Calculated properties

At the GGA-PBEsol level, P42/nmc-phase Hf₀.₅Zr₀.₅O₂ whose cation sites are 3.12% Sr and whose O sites are 1.56% vacant, the vacancies compensating the dopant (clamped to the polar phase's (111) plane at -2% biaxial strain, in its own lowest orientation, one quasi-random Zr16Hf15SrO63 cell) (remark: not checked against measurements; the tetragonal cell is distorted, and is tetragonal only on average) shows a shortest edge of the pseudocubic cell of 5.089 Å, a middle edge of the pseudocubic cell of 5.101 Å and a longest edge of the pseudocubic cell of 5.123 Å.

At the r²SCAN level, Mo-doped m-HfO₂ (space group P21/c), 6.25% Mo and 3.12% charge-compensating vacancies on the cation sites (stress-free, one quasi-random Hf29Mo2O64 cell) (remark: not checked against measurements) shows a shortest edge of the pseudocubic cell of 5.107 Å, a middle edge of the pseudocubic cell of 5.175 Å and a longest edge of the pseudocubic cell of 5.270 Å.

At the DFT-LDA level, antipolar orthorhombic (Pbca) Hf0.5Zr0.5O2 with La on 6.25% of the cation sites, Ge on 3.12% of the cation sites and compensating vacancies on 1.56% of the O sites (stress-free, one quasi-random Zr15Hf14La2GeO63 cell) (remark: not checked against measurements) shows a shortest edge of the pseudocubic cell of 4.994 Å, a middle edge of the pseudocubic cell of 5.052 Å and a longest edge of the pseudocubic cell of 5.201 Å.

At the GGA-PBEsol level, Hf₀.₅Zr₀.₅O₂ + 6.25 at.% In + 6.25 at.% Ta (cation basis), orthorhombic Pbca, antipolar (stress-free, one quasi-random Hf14Zr14In2Ta2O64 cell) (remark: not checked against measurements) shows a shortest edge of the pseudocubic cell of 5.003 Å, a middle edge of the pseudocubic cell of 5.059 Å and a longest edge of the pseudocubic cell of 5.228 Å.

At the r²SCAN level, t-Hf₀.₇₅Zr₀.₂₅O₂ (space group P42/nmc) with uncompensated vacancies on 3.12% of the O sublattice (stress-free, one quasi-random Hf24Zr8O62 cell) (remark: not checked against measurements) shows a shortest edge of the pseudocubic cell of 5.060 Å, a middle edge of the pseudocubic cell of 5.066 Å and a longest edge of the pseudocubic cell of 5.197 Å.

At the r²SCAN level, tetragonal (P42/nmc) HfO2 with Pr on 6.25% of the cation sites and compensating vacancies on 1.56% of the O sites (stress-free, one quasi-random Hf30Pr2O63 cell) (remark: not checked against measurements; the tetragonal cell is distorted, and is tetragonal only on average) shows a shortest edge of the pseudocubic cell of 5.102 Å, a middle edge of the pseudocubic cell of 5.117 Å and a longest edge of the pseudocubic cell of 5.225 Å.

According to r²SCAN, P42/nmc-phase Hf₀.₅Zr₀.₅O₂ whose cation sites are 3.12% Ca and whose O sites are 1.56% vacant, the vacancies compensating the dopant (stress-free, one quasi-random Zr16Hf15CaO63 cell) (remark: not checked against measurements) has a shortest edge of the pseudocubic cell of 5.087 Å, a middle edge of the pseudocubic cell of 5.088 Å and a longest edge of the pseudocubic cell of 5.202 Å.

At the GGA-PBEsol level, Gd-doped polar orthorhombic ZrO₂ (Pca2₁) with Gd on 6.25% of cation sites and charge-compensating vacancies on 1.56% of O sites (clamped to the polar phase's (001) plane at -1% biaxial strain, in its own lowest orientation, one quasi-random Zr30Gd2O63 cell) (remark: not checked against measurements) shows a shortest edge of the pseudocubic cell of 5.026 Å, a middle edge of the pseudocubic cell of 5.147 Å and a longest edge of the pseudocubic cell of 5.210 Å.

At the r2SCAN+rVV10 level, ZrO₂ with the monoclinic P21/c structure and dual cation substitution by Ca (6.25%) and W (6.25%) (stress-free, one quasi-random Zr28Ca2W2O64 cell) (remark: not checked against measurements) shows a shortest edge of the pseudocubic cell of 5.129 Å, a middle edge of the pseudocubic cell of 5.238 Å and a longest edge of the pseudocubic cell of 5.277 Å.

According to DFT-LDA, P21/c HfO₂ (clamped to the polar phase's (101) plane at 0% biaxial strain, in its own lowest orientation) (remark: not checked against measurements; the monoclinic phase is strongly distorted) has a shortest edge of the pseudocubic cell of 4.977 Å, a middle edge of the pseudocubic cell of 5.102 Å and a longest edge of the pseudocubic cell of 5.434 Å.

According to HSE, monoclinic (P21/c) Hf0.5Zr0.5O2 with Y on 12.5% of the cation sites and Nb on 12.5% of the cation sites (stress-free, one quasi-random Hf12Zr12Y4Nb4O64 cell) (remark: not checked against measurements) has a shortest edge of the pseudocubic cell of 5.153 Å, a middle edge of the pseudocubic cell of 5.197 Å and a longest edge of the pseudocubic cell of 5.336 Å.

According to GGA-PBEsol, ZrO₂ with the tetragonal P42/nmc structure (clamped to the polar phase's (001) plane at -2% biaxial strain, in its own lowest orientation) (remark: not checked against measurements) has a shortest edge of the pseudocubic cell of 4.950 Å, a middle edge of the pseudocubic cell of 5.106 Å and a longest edge of the pseudocubic cell of 5.152 Å.